r2SCAN gives LaHgSi in P6₃/mmc an elastic stiffness coefficient c33 of 114.4 GPa, an elastic stiffness coefficient c44 of 51.40 GPa, a Poisson's ratio (Voigt–Reuss–Hill average) of 0.234, a polycrystalline longitudinal sound velocity of 4.262 km/s, a shear sound speed (polycrystalline) of 2.512 km/s and a Debye temperature from elastic constants of 284.0 K.
r2SCAN gives Ba₂CaS₃ in P3̄m1 an elastic stiffness coefficient c33 of 83.07 GPa, an elastic stiffness coefficient c44 of 37.19 GPa, a Poisson's ratio (Voigt–Reuss–Hill average) of 0.254, a polycrystalline longitudinal sound velocity of 4.764 km/s, a shear sound speed (polycrystalline) of 2.735 km/s and a Debye temperature from elastic constants of 292.4 K.
PBEsol predicts that Fr5HBr4 in I4/m has an elastic stiffness coefficient c33 of 28.00 GPa, an elastic stiffness coefficient c44 of 2.84 GPa, a Poisson's ratio (Voigt–Reuss–Hill average) of 0.285, a polycrystalline longitudinal sound velocity of 1.876 km/s, a shear sound speed (polycrystalline) of 1.029 km/s and a Debye temperature from elastic constants of 94.95 K.
PBEsol predicts that Ni₆Ga₄AlTl in I4/mmm has an elastic stiffness coefficient c33 of 220.2 GPa, an elastic stiffness coefficient c44 of 52.74 GPa, a Poisson's ratio (Voigt–Reuss–Hill average) of 0.367, a polycrystalline longitudinal sound velocity of 4.864 km/s, a shear sound speed (polycrystalline) of 2.227 km/s and a Debye temperature from elastic constants of 321.5 K.
HSE12s gives Sn3CGe2 in I-4m2 an elastic stiffness coefficient c33 of 119.4 GPa, an elastic stiffness coefficient c44 of 54.85 GPa, a Poisson's ratio (Voigt–Reuss–Hill average) of 0.248, a calculated Vickers hardness (empirical relation) of 6.735 GPa, a polycrystalline longitudinal sound velocity of 4.724 km/s and a shear sound speed (polycrystalline) of 2.733 km/s.
PBEsol predicts that HgCd₅S₄Te₂ in R3 has an elastic stiffness coefficient c33 of 82.81 GPa, an elastic stiffness coefficient c44 of 12.80 GPa, a Poisson's ratio (Voigt–Reuss–Hill average) of 0.364, a polycrystalline longitudinal sound velocity of 3.528 km/s, a shear sound speed (polycrystalline) of 1.631 km/s and a Debye temperature from elastic constants of 180.8 K.
PBEsol gives TaAuZn₄ in P6/mmm an elastic stiffness coefficient c33 of 238.6 GPa, an elastic stiffness coefficient c44 of 26.18 GPa, a polarization-averaged intraband plasma energy of 4.964 eV, a c-axis Drude plasma frequency of 5.961 eV, a direction-averaged resistivity scaling figure of merit (ρ0λ) of 12.71 10⁻¹⁶ Ω m² and a bulk resistivity × MFP, basal plane of 16.33 10⁻¹⁶ Ω m².
PBEsol gives MgSc₂ZrO in P4/mmm an elastic stiffness coefficient c33 of 201.2 GPa, an elastic stiffness coefficient c44 of 66.40 GPa, a polarization-averaged intraband plasma energy of 3.652 eV, an intraband plasma energy for polarisation parallel to the basal plane of 3.406 eV, a c-axis Drude plasma frequency of 4.100 eV and a direction-averaged resistivity scaling figure of merit (ρ0λ) of 14.93 10⁻¹⁶ Ω m².
PBEsol predicts that ZrVAg in P4/nmm has an elastic stiffness coefficient c33 of 157.7 GPa, an elastic stiffness coefficient c44 of 33.52 GPa, a Poisson's ratio (Voigt–Reuss–Hill average) of 0.374, a polycrystalline longitudinal sound velocity of 4.635 km/s, a shear sound speed (polycrystalline) of 2.082 km/s and a Debye temperature from elastic constants of 270.6 K.
HSE06+D3(BJ) gives Bi₃SbTe₄I₄ in P3m1 an elastic stiffness coefficient c33 of 37.54 GPa, an elastic stiffness coefficient c44 of 16.84 GPa, a highest Γ-point phonon frequency of the simulation cell of 172.1 cm-1, a mixing enthalpy with respect to P3m1 BiTeI and P3m1 SbTeI of -0.716 meV/atom and a Poisson's ratio (Voigt–Reuss–Hill average) of 0.250.
LDA gives Li2TlI3 in P-4m2 an elastic stiffness coefficient c33 of 31.95 GPa, an elastic stiffness coefficient c44 of 4.21 GPa, a Poisson's ratio (Voigt–Reuss–Hill average) of 0.369, a polycrystalline longitudinal sound velocity of 2.338 km/s, a shear sound speed (polycrystalline) of 1.065 km/s and a Debye temperature from elastic constants of 112.8 K.
PBEsol gives Cu₂STe in I4̄2d an elastic stiffness coefficient c33 of 89.54 GPa, an elastic stiffness coefficient c44 of 13.76 GPa and a Poisson's ratio (Voigt–Reuss–Hill average) of 0.453.
HSE06 gives BaCuZnGa₂ in I4̄m2 an elastic stiffness coefficient c33 of 67.22 GPa, an elastic stiffness coefficient c44 of 30.35 GPa, a Poisson's ratio (Voigt–Reuss–Hill average) of 0.276, a polycrystalline longitudinal sound velocity of 3.758 km/s, a shear sound speed (polycrystalline) of 2.091 km/s and a Debye temperature from elastic constants of 248.2 K.
PBEsol predicts that BAlN₂ in R3m has an elastic stiffness coefficient c33 of 685.4 GPa, an elastic stiffness coefficient c44 of 116.2 GPa, a Poisson's ratio (Voigt–Reuss–Hill average) of 0.262, a calculated Vickers hardness (empirical relation) of 21.85 GPa, a polycrystalline longitudinal sound velocity of 11.58 km/s and a shear sound speed (polycrystalline) of 6.574 km/s.
PBEsol predicts that Lu2RhNi in P4/mmm has an elastic stiffness coefficient c33 of 179.6 GPa, an elastic stiffness coefficient c44 of 52.19 GPa, a Poisson's ratio (Voigt–Reuss–Hill average) of 0.321, a polycrystalline longitudinal sound velocity of 3.919 km/s, a shear sound speed (polycrystalline) of 2.014 km/s and a Debye temperature from elastic constants of 257.8 K.
PBEsol predicts that CaPt₃P in I4mm has an elastic stiffness coefficient c33 of 288.1 GPa, an elastic stiffness coefficient c44 of 60.09 GPa, a polarization-averaged intraband plasma energy of 3.808 eV, an intraband plasma energy for polarisation parallel to the basal plane of 3.371 eV, a c-axis Drude plasma frequency of 4.559 eV and a direction-averaged resistivity scaling figure of merit (ρ0λ) of 13.78 10⁻¹⁶ Ω m².
PBEsol predicts that barium selenide in P6₃/mmc has an elastic stiffness coefficient c33 of 88.56 GPa, an elastic stiffness coefficient c44 of 24.21 GPa, a Poisson's ratio (Voigt–Reuss–Hill average) of 0.277, a polycrystalline longitudinal sound velocity of 3.565 km/s, a shear sound speed (polycrystalline) of 1.980 km/s and a Debye temperature from elastic constants of 201.4 K.
HSE06 gives La₂PtMgN in P4/mmm an elastic stiffness coefficient c33 of 161.2 GPa, an elastic stiffness coefficient c44 of 45.78 GPa, a Poisson's ratio (Voigt–Reuss–Hill average) of 0.279, a polycrystalline longitudinal sound velocity of 4.387 km/s, a shear sound speed (polycrystalline) of 2.429 km/s and a Debye temperature from elastic constants of 290.2 K.
HSE06 predicts that YIn₂S₃ in P3̄m1 has an elastic stiffness coefficient c33 of 80.53 GPa, an elastic stiffness coefficient c44 of 14.85 GPa, a Poisson's ratio (Voigt–Reuss–Hill average) of 0.322, a polycrystalline longitudinal sound velocity of 3.987 km/s, a shear sound speed (polycrystalline) of 2.044 km/s and a Debye temperature from elastic constants of 234.0 K.
PBEsol predicts that Ti₂VAlC₂ in P6₃mc has an elastic stiffness coefficient c33 of 330.4 GPa, an elastic stiffness coefficient c44 of 148.4 GPa, a Poisson's ratio (Voigt–Reuss–Hill average) of 0.189, a polycrystalline longitudinal sound velocity of 8.911 km/s, a shear sound speed (polycrystalline) of 5.517 km/s and a Debye temperature from elastic constants of 795.8 K.
PBEsol gives HgAlSbTe in R3m an elastic stiffness coefficient c33 of 89.83 GPa, an elastic stiffness coefficient c44 of 18.77 GPa, a Poisson's ratio (Voigt–Reuss–Hill average) of 0.310, a polycrystalline longitudinal sound velocity of 3.460 km/s, a shear sound speed (polycrystalline) of 1.815 km/s and a Debye temperature from elastic constants of 191.2 K.
HSE06 predicts that YZnCuSi₂ in I4̄m2 has an elastic stiffness coefficient c33 of 178.5 GPa, an elastic stiffness coefficient c44 of 58.80 GPa, a Poisson's ratio (Voigt–Reuss–Hill average) of 0.264, a polycrystalline longitudinal sound velocity of 5.718 km/s, a shear sound speed (polycrystalline) of 3.236 km/s and a Debye temperature from elastic constants of 420.9 K.
PBEsol predicts that Rb4PI in R-3m has an elastic stiffness coefficient c33 of 11.93 GPa, an elastic stiffness coefficient c44 of 4.82 GPa, a Poisson's ratio (Voigt–Reuss–Hill average) of 0.290, a polycrystalline longitudinal sound velocity of 2.316 km/s, a shear sound speed (polycrystalline) of 1.260 km/s and a Debye temperature from elastic constants of 114.8 K.
HSE06 gives CaCu₂Si in P6₃/mmc an elastic stiffness coefficient c33 of 108.3 GPa, an elastic stiffness coefficient c44 of 18.96 GPa, a Poisson's ratio (Voigt–Reuss–Hill average) of 0.258, a polycrystalline longitudinal sound velocity of 5.174 km/s, a shear sound speed (polycrystalline) of 2.955 km/s and a Debye temperature from elastic constants of 371.8 K.